Simulation summary

Within optB88-vdW//r2SCAN+rVV10, the reaction RuO4 → RuO4* (in which the surface's Si-N bond parts) at a full inhibitor layer of octylphosphonic acid (bound by OctPO3H2 + NH2* → PC8H18O3* + NH3; 4.3 per nm²), less one molecule per cell, on a-Si3N4 slab terminated by NH2 (4.3 nm⁻²) and NH (4.3 nm⁻²) (lateral cell area: 1.16 nm²) (remark: not checked against measurements; a structure isn't fully relaxed; from a constrained structure, not a true saddle; its edge-sharing tetrahedra may be unusually reactive; its electronic state is in doubt; one patch of a glass that a learned potential made; other bonds change too; the reference layer relaxed to a lower form; the slab has a lower form) is found to have a transition-state energy relative to the separated reactants of 5.14 eV, an activation barrier from the adsorbed state of 5.60 eV and an inhibitor-induced shift in transition-state energy (inhibited minus uninhibited surface, each at its best site) of 4.95 eV.
Within r2SCAN+rVV10, the reaction Hf(NMe2)4 → C8H23HfN4* + H* (by C-H scission; Hf(NMe2)4 = tetrakis(dimethylamido)hafnium) at a full inhibitor layer of iodoethane (bound by EtI → C2H4* + I* + ½ H2; 2.5 per nm²), less one molecule per cell, on bare Ru(0001) (1.57 nm² cell) (remark: not checked against measurements; the inhibitors move aside, over an unknown barrier) is found to have a transition-state energy relative to the separated reactants of -0.72 eV, an activation barrier from the adsorbed state of 0.55 eV and an inhibitor-induced shift in transition-state energy (inhibited minus uninhibited surface, each at its best site) of 2.85 eV.
The reaction Mo(cht)(CO)3 → Mo(cht)(CO)2* + CO* (Mo(cht)(CO)3 = tricarbonyl(cycloheptatriene)molybdenum) at a full inhibitor layer of pyridine (bound by pyridine → C5H4N* + ½ H2; 4.6 per nm²) on bare Mo(110) surface (lateral cell area: 1.54 nm²) was studied in rev-vdW-DF2//r2SCAN+rVV10 (remark: not checked against measurements; a spectator ligand has slipped on or left its metal; from a constrained structure, not a true saddle; the inhibitors move aside, over an unknown barrier; the top may be a constrained point on the way into the layer), where its transition-state energy relative to the separated reactants equals 2.75 eV and its inhibitor-induced shift in transition-state energy (inhibited minus uninhibited surface, each at its best site) equals 7.69 eV.
Within optB88-vdW//r2SCAN+rVV10, the reaction Ru(EtCp)2 → C14H17Ru* + H* (by C-H scission; Ru(EtCp)2 = bis(ethylcyclopentadienyl)ruthenium) at a full inhibitor layer of aniline (bound by aniline → C6H6N* + ½ H2; 3.4 per nm²), less one molecule per cell, on bare WC(0001), ending in W (lateral cell area: 0.88 nm²) (remark: not checked against measurements) is found to have a transition-state energy relative to the separated reactants of -0.74 eV, an inhibitor-induced shift in transition-state energy (inhibited minus uninhibited surface, each at its best site) of 1.65 eV and an energy of the adsorbed products relative to the separated reactants of -1.74 eV.
The reaction O-H* + Ti(NMe2)4 → O-Ti(NMe2)3* + HNMe2 (Ti(NMe2)4 = tetrakis(dimethylamido)titanium) at a full inhibitor layer of bis(dimethylamino)dimethylsilane (bound by SiMe2(NMe2)2 + H* → SiC4H12N* + C2H7N; 2.0 per nm²), less one molecule per cell, on amorphous TiO2 surface bearing 4.1 OH groups per nm² (lateral cell area: 1.46 nm²) was studied in r2SCAN+rVV10 (remark: not checked against measurements; an unconfirmed saddle; one patch of a glass that a learned potential made), where its transition-state energy relative to the separated reactants equals -0.83 eV and its activation barrier from the adsorbed state equals 0.78 eV.
Within rev-vdW-DF2//r2SCAN+rVV10, the reaction [C3H7O]* + HfCl4 → Cl* + [C3H7O]HfCl3 at a full inhibitor layer of isopropanol (bound by iPrOH → C3H7O* + ½ H2; 4.0 per nm²) on bare W(110) (1.48 nm² cell) (remark: not checked against measurements; a higher saddle may lie on the way; an unconfirmed saddle) is found to have a transition-state energy relative to the separated reactants of 0.98 eV and an activation barrier from the adsorbed state of 1.31 eV.
Within PBE0-D3(BJ) on r2SCAN+rVV10 geometries, the reaction Si-N + H2 → Si-H + H-N of one molecule with one Si-N bond in amorphous Si40O40N18C10H14 cell representing SiOCN with 11 at.% H (lowest obtained in a survey of bonds of the same type) (remark: barely checked against measurements; the glass is a bond-switching model; probably about 0.2 eV too low, to judge by coupled cluster on molecules) is found to have a transition-state energy relative to the gas-phase molecule and pristine glass of 1.72 eV.
The reaction O-[C2H6ClSi]* + MoO2Cl2 → O-MoOCl2(O[C2H6ClSi])* at a full inhibitor layer of dichlorodimethylsilane (bound by SiMe2Cl2 + H* → SiC2H6Cl* + HCl; 3.6 per nm²), less one molecule per cell, on amorphous Al2O3 surface bearing 7.2 OH groups per nm² (lateral cell area: 1.11 nm²) was studied in optB88-vdW//r2SCAN+rVV10 (remark: not checked against measurements; one patch of a glass that a learned potential made; the slab has a lower form), where its transition-state energy relative to the separated reactants equals 0.14 eV, its activation barrier from the adsorbed state equals 0.94 eV and its energy of the adsorbed products relative to the separated reactants equals -1.16 eV.
The reaction O-H* + Ru(EtCp)2 → O-Ru(EtCp)* + EtCpH (Ru(EtCp)2 = bis(ethylcyclopentadienyl)ruthenium) at a full inhibitor layer of butylphosphonic acid (bound by BuPO3H2 + OH* → PC4H10O3* + H2O; 0.7 per nm²) on methylated amorphous SiO2 as a model for SiOCH, with 2.8 Si–CH3 nm⁻² and 1.4 OH nm⁻² (lateral cell area: 1.45 nm²) was studied in rev-vdW-DF2//r2SCAN+rVV10 (remark: not checked against measurements; one patch of a glass that a learned potential made; the slab may have a lower form), where its transition-state energy relative to the separated reactants equals 1.75 eV, its activation barrier from the adsorbed state equals 2.57 eV, its inhibitor-induced shift in transition-state energy (inhibited minus uninhibited surface, each at its best site) equals 0.54 eV, its energy of the adsorbed products relative to the separated reactants equals 0.95 eV and its reaction energy including product desorption, relative to the separated reactants equals 2.38 eV.
The reaction O-[C3H9Si]* + Hf(NMe2)4 → O-Hf(NMe2)3* + [C3H9Si]NMe2 (Hf(NMe2)4 = tetrakis(dimethylamido)hafnium) at a full inhibitor layer of (dimethylamino)trimethylsilane (bound by SiMe3(NMe2) + H* → SiC3H9* + C2H7N; 2.5 per nm²) on disordered RuO2 on Ru(0001) with an OH density of 3.8 nm⁻² (ruthenium native-oxide model) (lateral cell area: 1.57 nm²) was studied in r2SCAN+rVV10 (remark: not checked against measurements; a structure isn't fully relaxed; from a constrained structure, not a true saddle; one patch of a glass that a learned potential made; the true top may be higher), where its transition-state energy relative to the separated reactants equals 1.51 eV and its activation barrier from the adsorbed state equals 2.23 eV.
Within rev-vdW-DF2//r2SCAN+rVV10, the reaction Ru(tmm)(CO)3 → Ru(tmm)(CO)2* + CO* (Ru(tmm)(CO)3 = tricarbonyl(trimethylenemethane)ruthenium) at a full inhibitor layer of acetylacetone (enol) (bound by Hacac → C5H7O2* + ½ H2; 2.7 per nm²) on bare Cu(111) surface (lateral cell area: 1.48 nm²) (remark: not checked against measurements; the inhibitors move aside, over an unknown barrier; the top may be a constrained point on the way into the layer) is found to have a transition-state energy relative to the separated reactants of 0.71 eV and an inhibitor-induced shift in transition-state energy (inhibited minus uninhibited surface, each at its best site) of 0.78 eV.
Within rev-vdW-DF2//r2SCAN+rVV10, the reaction O-[C3H9Si]* + Ru(EtCp)2 → O-Ru(EtCp)* + [C3H9Si]EtCp (Ru(EtCp)2 = bis(ethylcyclopentadienyl)ruthenium) at a full inhibitor layer of (dimethylamino)trimethylsilane (bound by SiMe3(NMe2) + H* → SiC3H9* + C2H7N; 3.9 per nm²) on amorphous Ta2O5 surface bearing 4.7 OH groups per nm² (lateral cell area: 1.27 nm²) (remark: not checked against measurements; from a constrained structure, not a true saddle; one patch of a glass that a learned potential made; the slab has a lower form) is found to have a transition-state energy relative to the separated reactants of 5.85 eV.
Within optB88-vdW//r2SCAN+rVV10, the reaction Mo(NMe2)4 → C8H23MoN4* + H* (by C-H scission, on the surface's metal atoms; Mo(NMe2)4 = tetrakis(dimethylamido)molybdenum) at a full inhibitor layer of bis(dimethylamino)dimethylsilane (bound by SiMe2(NMe2)2 → SiC4H12N* + C2H6N*; 1.1 per nm²), less one molecule per cell, on pristine (100) surface of TiN (lateral cell area: 1.78 nm²) (remark: not checked against measurements) is found to have a transition-state energy relative to the separated reactants of -0.64 eV, an activation barrier from the adsorbed state of 2.27 eV, an inhibitor-induced shift in transition-state energy (inhibited minus uninhibited surface, each at its best site) of 2.03 eV and an energy of the adsorbed products relative to the separated reactants of -2.53 eV.
The reaction C4H10O3P* + H2O → BuPO3H2 + OH* at a full inhibitor layer of butylphosphonic acid (bound by BuPO3H2 + OH* → PC4H10O3* + H2O; 3.3 per nm²) on amorphous HfO2 surface bearing 6.7 OH groups per nm² (lateral cell area: 1.19 nm²) was studied in HSE06-D3(BJ)//r2SCAN+rVV10 (remark: r2SCAN+rVV10 missed its lab check on layers' densities and losses; one patch of a glass that a learned potential made; the saddle may be that of another motion), where its transition-state energy relative to the separated reactants equals 0.20 eV.
Within r2SCAN+rVV10, the reaction Si-H + H2O → Si-OH + H2 of one molecule with one Si-H bond in hydrogenated amorphous silicon, with 10% H (modelled as H12Si108) (at one 1.5 Å bond picked for a low transition state, with the attacked Si bonded to H at 1.50, Si at 2.30, Si at 2.32 and Si at 2.32 Å, and the leaving H to 1 Si) (remark: barely checked against measurements; a learned potential made the glass; some cells of the glass have a lower form; probably about 0.2 eV too low, to judge by coupled cluster on molecules) is found to have a transition-state energy relative to the gas-phase molecule and pristine glass of 1.11 eV.
Within rev-vdW-DF2 on r2SCAN+rVV10 geometries, the reaction Si-O + NH3 → Si-NH2 + H-O of one molecule with one Si-O bond in fluorosilicate glass (SiOF) with 7% F (modelled as Si36F8O68) (at one 1.63 Å bond picked for a low transition state and for a low product, with the attacked Si bonded to 4 O, and the leaving O to 2 Si at an angle of 123° to the bond) (remark: barely checked against measurements; the glass is a bond-switching model; probably about 0.2 eV too low, to judge by coupled cluster on molecules) is found to have a transition-state energy relative to the gas-phase molecule and pristine glass of 0.28 eV.
The reaction Ru(tmm)(CO)3 → C7H5O3Ru* + H* (by C-H scission; Ru(tmm)(CO)3 = tricarbonyl(trimethylenemethane)ruthenium) at a full inhibitor layer of acetic acid (bound by AcOH + OH* → C2H3O2* + H2O; 5.7 per nm²) on native cobalt oxide, modelled as wurtzite CoO(0001) with 5.7 bridging OH/nm² (lateral cell area: 1.40 nm²) was studied in rev-vdW-DF2//r2SCAN+rVV10 (remark: not checked against measurements; from a constrained structure, not a true saddle; this method nearly closes the oxide's gap), where its transition-state energy relative to the separated reactants equals 3.04 eV, its activation barrier from the adsorbed state equals 3.39 eV and its inhibitor-induced shift in transition-state energy (inhibited minus uninhibited surface, each at its best site) equals 2.71 eV.
Within rev-vdW-DF2 on r2SCAN+rVV10 geometries, the reaction B-O + H2O → B-OH + H-O of one molecule with one B-O bond in borophosphosilicate glass with three B and two P to 14 Si (modelled as Si28B6P4O75) (at one 1.36 Å bond picked for a low transition state, with the attacked B bonded to 3 O, and the leaving O to 1 B and 1 Si at an angle of 160° to the bond) (remark: barely checked against measurements; the glass is a bond-switching model; probably about 0.2 eV too low, to judge by coupled cluster on molecules) is found to have a transition-state energy relative to the gas-phase molecule and pristine glass of 0.32 eV and an activation energy relative to the molecule's lowest-energy state next to the bond of 0.77 eV.
Within rev-vdW-DF2 on r2SCAN+rVV10 geometries, the reaction Si-O + H2O → Si-OH + H-O of one molecule with one Si-O bond in organosilicate glass (SiCOH) with 25% of its bridges as Si-CH2-Si (Si32C16O48H32 model) (single reaction site picked for a low TS: breaking bond 1.63 Å, first shell of attacked Si 4 O, first shell of leaving O 2 Si, angle at leaving atom 134°) (remark: barely checked against measurements; the glass is a bond-switching model; probably about 0.2 eV too low, to judge by coupled cluster on molecules) is found to have a transition-state energy relative to the gas-phase molecule and pristine glass of 0.77 eV and an activation energy relative to the molecule's lowest-energy state next to the bond of 1.27 eV.
The reaction MoO2Cl2 → MoO2Cl* + Cl* at a full inhibitor layer of aniline (bound by aniline → C6H6N* + ½ H2; 2.0 per nm²), less one molecule per cell, on bare Co(0001) surface (lateral cell area: 1.47 nm²) was studied in rev-vdW-DF2//r2SCAN+rVV10 (remark: not checked against measurements; from a constrained structure, not a true saddle), where its transition-state energy relative to the separated reactants equals -2.37 eV and its activation barrier from the adsorbed state equals 0.29 eV.
Within PBE0-D3(BJ) on r2SCAN+rVV10 geometries, the reaction La-O + NH3 → La-NH2 + H-O of one molecule with one La-O bond in LaAlO3 with an amorphous structure (lowest obtained in a survey of bonds of the same type) (remark: barely checked against measurements; a learned potential made the glass; probably about 0.2 eV too low, to judge by coupled cluster on molecules; the search is unsure in glasses with a metal; the attacked bond doesn't fully break) is found to have a transition-state energy relative to the gas-phase molecule and pristine glass of -0.56 eV.
Within rev-vdW-DF2 on r2SCAN+rVV10 geometries, the reaction Si-O + HF → Si-F + H-O of one molecule with one Si-O bond in amorphous MgSiO3 (mean over 3 typical bonds) (remark: barely checked against measurements; a learned potential made the glass; probably about 0.2 eV too low, to judge by coupled cluster on molecules; the search is unsure in glasses with a metal; many such bonds gave no path; at some sites the attacked bond doesn't fully break; at some sites a higher saddle may lie on the way) is found to have a transition-state energy relative to the gas-phase molecule and pristine glass of 1.43 eV.
Within PBE0-D3(BJ) on r2SCAN+rVV10 geometries, the reaction Al-O + H2O → Al-OH + H-O of one molecule with one Al-O bond in Zr2Al2O7 with an amorphous structure (attack on Al with 5 O ligands, at one bond of length 1.81 Å selected for a low TS, leaving O attached to 1 Al and 2 Zr at 101° and 125° relative to the bond) (remark: barely checked against measurements; a learned potential made the glass; other bonds change too; probably about 0.2 eV too low, to judge by coupled cluster on molecules; the search is unsure in glasses with a metal; the attacked bond doesn't fully break) is found to have a transition-state energy relative to the gas-phase molecule and pristine glass of 0.22 eV and an activation energy relative to the molecule's lowest-energy state next to the bond of 0.17 eV.
The reaction N-H* + butanal → N-(butanal·H)* on AlN(0001) with θ(NH2) = 0.75 and θ(NH3) = 0.25 per top-layer Al atom (lateral cell area: 1.00 nm²) was studied in ωB97M-V//r2SCAN+rVV10 (remark: r2SCAN+rVV10 missed its lab check on barriers; the polar slab has an unscreened field), where its transition-state energy relative to the separated reactants equals 0.35 eV.